HSE06 gives a complex of a Ge dopant on a Si site and a N vacancy defect in β-silicon nitride (space group No. 176) (charge -2, spin 1/2, on the N site with 3 Si at a mean 1.74 Å, about Cs symmetry, nucleus: N with 2 Si at 1.66 to 1.67 Å and 1 Ge at 2.15 Å, 2.15 Å from the atom with the most spin, mean of 2 alike) a principal component of A(¹⁴N) with the smallest absolute value of 34.4 MHz, a nitrogen-14 hyperfine interaction tensor eigenvalue with the middle absolute value of 34.4 MHz, a largest-magnitude principal value of the ¹⁴N hyperfine tensor of 46.2 MHz and a part of the ¹⁴N hyperfine constant a_iso due to core-electron spin polarization of -3.24 MHz. HSE06 gives an Al-on-N antisite defect in wurtzite aluminum nitride (space group No. 186) (charge +3, spin 1/2, about C1 symmetry, nucleus: N with 4 Al at 1.81 to 1.89 Å, 3.07 Å from the atom with the most spin) (remark: this charge is never the stable one) a principal component of A(¹⁴N) with the smallest absolute value of 13.1 MHz, a nitrogen-14 hyperfine interaction tensor eigenvalue with the middle absolute value of 13.3 MHz, a largest-magnitude principal value of the ¹⁴N hyperfine tensor of 22.6 MHz and a part of the ¹⁴N hyperfine constant a_iso due to core-electron spin polarization of -2.81 MHz. HSE06 gives a complex of a B vacancy defect and interstitial H in h-boron nitride (at the measured lattice, charge -1, spin 1/2, about C2v symmetry, nucleus: N with 1 H at 1.02 Å and 2 B at 1.40 Å, 2.7 Å from the atom with the most spin) a principal component of A(¹⁴N) with the smallest absolute value of -5.83 MHz, a nitrogen-14 hyperfine interaction tensor eigenvalue with the middle absolute value of -6.55 MHz, a largest-magnitude principal value of the ¹⁴N hyperfine tensor of -6.90 MHz and a part of the ¹⁴N hyperfine constant a_iso due to core-electron spin polarization of 0.21 MHz. HSE06 gives Sb on Si's site in Si2N2O (space group Cmc21) (charge 0, spin 1/2, about C1 symmetry, nucleus: N with 2 Si at 1.71 to 1.72 Å and 1 Sb at 1.99 Å, 1.99 Å from the atom with the most spin) a principal component of A(¹⁴N) with the smallest absolute value of 16.0 MHz, a nitrogen-14 hyperfine interaction tensor eigenvalue with the middle absolute value of 16.2 MHz, a largest-magnitude principal value of the ¹⁴N hyperfine tensor of 25.6 MHz and a part of the ¹⁴N hyperfine constant a_iso due to core-electron spin polarization of -2.64 MHz. HSE06 gives N on Ga's site in wurtzite GaN (space group P63mc) (charge +1, spin 1/2, about C3v symmetry, nucleus: N with 3 N at 1.45 Å, part of the defect and with the most spin) a principal component of A(¹⁴N) with the smallest absolute value of 80.6 MHz, a nitrogen-14 hyperfine interaction tensor eigenvalue with the middle absolute value of 80.6 MHz, a largest-magnitude principal value of the ¹⁴N hyperfine tensor of 170 MHz and a part of the ¹⁴N hyperfine constant a_iso due to core-electron spin polarization of -29.4 MHz.